DFT results

copper gallium iron sulfide (Cu$_4$GaFe$_3$S$_8$) [C2, #5] / PBEsol+DMFT (remark: not the ground state) / largest long-lived d-shell local moment in the paramagnetic state 3.214 Bohr magnetons / maximum equal-time d-shell moment 3.337 Bohr magnetons
intermetallic MoCuAl$_4$ [P4/mmm, #123], Cr at the Mo position (CrMo), 1 in 4 / PBEsol+DMFT / largest long-lived d-shell local moment in the paramagnetic state 3.436 Bohr magnetons / maximum equal-time d-shell moment 3.687 Bohr magnetons
Zr3CoAl3Sn2 [P-62m], (10-10) surface, 6.0 Å film / PBEsol+DMFT / largest long-lived d-shell local moment in the paramagnetic state 0.074 Bohr magnetons / maximum equal-time d-shell moment 1.405 Bohr magnetons
intermetallic CrRh$_2$Co [I4/mmm, #139] / PBEsol+DMFT / largest long-lived d-shell local moment in the paramagnetic state 1.725 Bohr magnetons / maximum equal-time d-shell moment 2.711 Bohr magnetons / quasiparticle mass renormalisation 2.379
FeCo7 [P-6m2], (11-20) surface, 3.7 Å film / PBEsol+DMFT / largest long-lived d-shell local moment in the paramagnetic state 2.737 Bohr magnetons / maximum equal-time d-shell moment 2.891 Bohr magnetons
intermetallic Rh$_3$NiGa$_2$ [P$\bar{3}$m1, #164] / PBEsol+DMFT / largest long-lived d-shell local moment in the paramagnetic state 0.580 Bohr magnetons / maximum equal-time d-shell moment 1.190 Bohr magnetons / quasiparticle mass renormalisation 1.834
Ti3V3C5N [P4/mmm], neutral V vacancy (next to 6 C), 48-atom cell / PBEsol+DMFT / largest long-lived d-shell local moment in the paramagnetic state 0.441 Bohr magnetons / maximum equal-time d-shell moment 1.780 Bohr magnetons
potassium sodium ruthenium oxide (KNaRu$_2$O$_6$) [C2/c, #15], Ba at the K position (BaK), 1 in 4 / PBEsol+DMFT (remark: not the ground state) / largest long-lived d-shell local moment in the paramagnetic state 0.751 Bohr magnetons / maximum equal-time d-shell moment 1.577 Bohr magnetons
intermetallic Nb$_2$Al$_3$(100) surface [C2/m, #12], 3.5 Å film / PBEsol+DMFT / largest long-lived d-shell local moment in the paramagnetic state 0.157 Bohr magnetons / maximum equal-time d-shell moment 1.790 Bohr magnetons / quasiparticle mass renormalisation 1.125
Ni4Zn [I4/m], (110) surface, 3.9 Å film / PBEsol+DMFT / largest long-lived d-shell local moment in the paramagnetic state 0.549 Bohr magnetons / maximum equal-time d-shell moment 0.999 Bohr magnetons / quasiparticle mass renormalisation 3.070
cobalt nitride (Co$_8$N) [Fm$\bar{3}$m, #225], (111) face, 4.1 Å film / PBEsol+DMFT / largest long-lived d-shell local moment in the paramagnetic state 1.419 Bohr magnetons / maximum equal-time d-shell moment 1.826 Bohr magnetons / quasiparticle mass renormalisation 2.967
intermetallic CoNi$_2$ [Immm, #71], neutral Co-site vacancy (VCo), 27-atom cell / PBEsol+DMFT / largest long-lived d-shell local moment in the paramagnetic state 1.325 Bohr magnetons / maximum equal-time d-shell moment 1.773 Bohr magnetons
Ca$_2$Mn$_2$CuNiAs$_4$ [I2$_1$2$_1$2$_1$, #24] / PBEsol+DMFT / largest long-lived d-shell local moment in the paramagnetic state 3.585 Bohr magnetons / maximum equal-time d-shell moment 3.715 Bohr magnetons
intermetallic Mg$_2$NbRh$_4$In [P4/mmm, #123] / PBEsol+DMFT / largest long-lived d-shell local moment in the paramagnetic state 0.069 Bohr magnetons / maximum equal-time d-shell moment 1.696 Bohr magnetons
intermetallic Co$_6$Pt$_2$Ni [C2/m, #12] / PBEsol+DMFT / largest long-lived d-shell local moment in the paramagnetic state 0.937 Bohr magnetons / maximum equal-time d-shell moment 1.674 Bohr magnetons / quasiparticle mass renormalisation 2.344
intermetallic VCrFe$_2$ [F$\bar{4}$3m, #216], Ru at the Fe position (Ru$_\text{Fe}$) (next to 4 Cr and 4 Fe), 25% Ru / PBEsol+DMFT / largest long-lived d-shell local moment in the paramagnetic state 1.676 Bohr magnetons / maximum equal-time d-shell moment 2.280 Bohr magnetons